Calculated properties

## a single Mo adatom on Al(111) with Mn in a quarter of its top layer
DFT (PBEsol) results
remark: the added element's arrangement is assumed
distance to the nearest Al atom (at the easiest hop's saddle): 2.42 Å
height above the clean surface's outermost atom (at the easiest hop's saddle): 1.69 Å
Bader charge (at the easiest hop's saddle): -1.43 e
magnitude of its Hirshfeld spin moment (at the easiest hop's saddle): 1.60 μB